| crystal | symmetry | case | theory | remark | result |
|---|---|---|---|---|---|
| ruthenium (Ru) | P6_3/mmc, no. 194 | tensile axis ∥ [0001], all other σ_ij = 0 | DFT (r2SCAN) | - | E_strain at tensile strain ε = 1% 2.4 meV/atom; E_strain at tensile strain ε = 2.5% 14.6 meV/atom; E_strain at tensile strain ε = 5% 55.9 meV/atom |
| gaseous Mo(C2H4)(CO) | - | name: carbonyl(ethylene)molybdenum | ωB97M-V//ωB97X-D3(BJ) | a ground state's spin is unsure | electronic energy difference (singlet minus quintet) 0.10 eV; triplet–quintet electronic energy gap, E(triplet) − E(quintet) 0.17 eV |
| W (110), bare | - | reaction Hf(NMe2)4 → C8H23HfN4* + H* (by C-H scission; Hf(NMe2)4 = tetrakis(dimethylamido)hafnium) at a full inhibitor layer of CF3COOH (bound by CF3COOH → C2OF3* + O* + ½ H2; 3.4 per nm²), less one molecule per cell,, supercell area 1.48 nm², p_gas = 10 Pa | transition-state theory on rev-vdW-DF2//r2SCAN+rVV10 | not checked against measurements; the adsorbed precursor is ionized, so this holds only at about one per cell; with estimated vibrations | Arrhenius activation energy of the surface reaction starting from the adsorbed state at 250 °C 0.04 eV; lg(k/s⁻¹) for the reaction starting from the adsorbed state, 250 °C 8.2 |
| amorphous indium gallium zinc oxide with an atomic ratio of In:Ga:Zn = 3:1:1 | - | O atom (bonded to 1 In and 2 Ga; 3.27 Å from the defect) at an O vacancy holding one H (charge -1; as H on metal; the missing O was bonded to 3 In and 1 Ga; nearest metals Ga at 1.4 Å, In at 2.0 Å, In at 2.5 Å, In at 3.6 Å and Ga at 3.9 Å) | HSE06 on r2SCAN geometries | such values missed their lab check; a learned potential made the glass; metals trap two of the electrons, and in HSE06 such forms are almost never as stable as charge +1 | C_Q(¹⁷O) 6.32 MHz |